Simulation summary

Compound & System & Theory & Remark & Removal energy (at the easiest site found, with any ligands taken from the surface) [eV] \\
\hline
rearranged form of amorphous SiO2 with free OH, after adsorbing 4.1 HF per nm² & removal of one surface atom as SiF4(g), 1.45 nm² cell & rev-vdW-DF2//r2SCAN+rVV10 & not checked against measurements; a rebuilt layer, which a real surface needn't reach; an upper bound; one patch of a glass that a learned potential made & 5.82 \\